Simulation summary

compound & space group & system & method & remark & substitution energy [eV] \\
\hline
GaAl3N4 & P-4m2 & Hg substituting for Al (site 2 of 2), 1 in 24 & DFT-PBEsol & - & 6.84 \\
ZnN$_6$ & C2 & bismuth replacing zinc (BiZn), sublattice concentration 1/6 & DFT-PBEsol & - & 2.39 \\
TaNbO$_5$ & Cc & rhenium replacing tantalum (ReTa), sublattice concentration 1/4 & PET-OMat-S (machine-learned potential) & - & 5.29 \\
Ba2ZrCrO6 & Fm-3m & In substituting for Cr, 1 in 4 & DFT-r2SCAN & - & 2.37 \\
PdAu2Cu4Sn5 & P3m1 & Li substituting for Cu (site 1 of 4), 1 in 12 & r²SCAN+rVV10 & doubtful: it includes the strain energy of another functional's geometry & -0.34 \\
Ba$_5$InGa$_2$ & Fmmm & zinc replacing gallium (ZnGa), sublattice concentration 1/8 & r²SCAN+SOC & - & 0.60 \\
dihafnium silicide & I4/mcm & magnesium replacing silicon (MgSi), sublattice concentration 1/8 & DFT-PBEsol & - & 3.76 \\
Mg$_2$TiGa & P4/mmm & scandium replacing titanium (ScTi), sublattice concentration 1/8 & DFT-PBEsol & - & -0.59 \\
ZrSn$_3$Se$_8$ & P$\bar{1}$ & chlorine replacing selenium (ClSe) (site 1 of 4), sublattice concentration 1/16 & rVV10 & - & -1.54 \\
V$_6$PtGa & Pm$\bar{3}$ & zinc replacing gallium (Zn$_{\mathrm{Ga}}$), sublattice concentration 1/4 & DFT-r2SCAN & - & 0.85 \\
Ge$_7$Si$_7$C$_2$ & P1 & tin replacing silicon (SnSi) (site 2 of 7), sublattice concentration 1/14 & DFT (LDA) & doubtful: it includes the strain energy of another functional's geometry & 0.79 \\
Ti$_2$Ag & I4/mmm & hafnium replacing silver (HfAg), sublattice concentration 1/9 & PET-OMAD-S (machine-learned potential) & - & 0.80 \\
Cs$_3$NaPb$_4$ & P2$_1$/m & tin replacing lead (SnPb) (5-fold site), sublattice concentration 1/16 & DFT (LDA) & doubtful: it includes the strain energy of another functional's geometry & -0.11 \\
La$_2$Cu$_2$O$_5$ & Cm & chlorine replacing oxygen (ClO) (5-fold site), sublattice concentration 1/20 & DFT-PBEsol & - & 0.70 \\
VMo$_4$GeSi$_2$ & C2/c & zinc replacing germanium (Zn$_{\mathrm{Ge}}$), sublattice concentration 1/4 & DFT-r2SCAN & - & -0.08 \\
Ba$_5$Ta$_4$O$_{15}$ & P$\bar{3}$m1 & scandium replacing barium (ScBa) (site 1 of 3), sublattice concentration 1/5 & DFT-PBEsol & - & 2.01 \\